First-principles data

Task: estimate the PBEsol result for AlInNSb [P3m1].
Answer: C33 139.9 GPa, C44 20.07 GPa, isotropic Poisson ratio (VRH) 0.354, speed of sound (longitudinal, polycrystalline) 4.322 km s⁻¹, polycrystalline transverse sound velocity 2.052 km s⁻¹ and Debye temperature from elastic constants 246.2 K

Q: What does HSE06 give for CsF6RbTi(11-20) surface [P3m1] (6.0 Å film)?
A: The ionization potential (IP) is 9.22 eV.

Task: estimate the MACE-MPA-0 (machine-learned potential) result for the (010) surface of Ir2Se3 [Pbcn] (6.3 Å film).
Answer: surface energy per unit area 0.62 J m-2

Task: estimate the PBEsol result for the V(Nb)⁰ defect in yttrium orthoniobate (YNbO4) [P2/c] (24-atom cell) (remark: doubtful).
Answer: net μ_spin per cell 5 μB and max. atomic spin moment ms 0.830 μB

Q: What does PBEsol give for NiAs-type palladium monoantimonide?
A: The DOS near EF (about ±0.2 eV) is 0.466 states/eV per atom.

Task: estimate the PBEsol result for a sheet of In4Te2SeS (remark: doubtful).
Answer: ionization potential (IP) 5.18 eV

Q: What does r²SCAN give for the Pd(Ni) defect (site 2 of 3) in Co3Ni3Pt2 [Pmmm] (8.33% Pd)?
A: The DOS near EF (about ±0.4 eV) is 0.837 states/eV per atom, the spin polarization near the Fermi level is -68.92 %, the net μ_spin per cell is 36.33 μB and the max. atomic spin moment ms is 2.117 μB.

Task: estimate the PBE result for GeSiTi(010) surface [Fdd2] (6.5 Å film).
Answer: vacuum work function 3.88 eV